First-principles data

| crystal | space group | method | result |
|---|---|---|---|
| AlInHgTe4 | #82 | r2SCAN+rVV10 | field gradient Vzz (In) 1.75 ×10²¹ V/m²; field gradient's asymmetry (In) 0.00; quadrupole coupling size (In) 32.8 MHz; highest NQR line (In) 5.46 MHz; field gradient Vzz (Al) -0.35 ×10²¹ V/m²; field gradient's asymmetry (Al) 0.00 |
| SnPd2LaP | #129 | DFT (r2SCAN) | field gradient Vzz (P) 0.99 ×10²¹ V/m²; field gradient's asymmetry (P) 0.00 |